| Compound | System | Theory | Remark | Rise of the F (at 60.2 fs) [Å] |
|---|---|---|---|---|
| rearranged form of amorphous Al2O3 with F | recoil ejection of F from the surface, kick along the outward normal to the F atom, which has 2 F-Al bonds to the surface and lies 1.58 Å below the highest atom, 1.11 nm² cell at 0 K, one trajectory after a recoil of 9.44 eV | r2SCAN molecular dynamics | a learned potential made the glass | 3.57 |